DFT results

Calculations on an In atom (neighbours O at 2.08, 2.25, 2.26, 2.27 and 2.29 Å; H at 1.97 Å; nearest metal Zn at 2.91 Å; 1.97 Å from the defect) at an O vacancy holding one H (charge -1; as H on metal; the missing O was bonded to 3 In and 1 Zn; nearest metals In at 2.0 Å, In at 2.1 Å, Zn at 2.4 Å, Zn at 3.2 Å and Zn at 3.2 Å) in amorphous indium gallium zinc oxide with an atomic ratio of In:Ga:Zn = 2:1:3 with r2SCAN ΔSCF (remark: not checked against measurements; a learned potential made the glass; it may ionize in a larger cell; metals trap two of the electrons, and in HSE06 such forms are almost never as stable as charge +1; includes a lasting rearrangement of the glass; without the cell's charged background, about 0.2 eV higher per unit of positive charge) yield an In 3d chemical shift in binding energy, referenced to the average of all In sites in the defect-free film of -0.02 eV.